Computed values

With RPBE, we obtain for substitutional S at the Al site of the Σ5 (310)[001] symmetric tilt grain boundary in CsCl-type RhAl (solute coverage of one atom per 0.84 nm²) (remark: not checked against measurements) a segregation energy from a substitutional site in bulk RhAl (negative if bound) (most stable site) of -1.67 eV.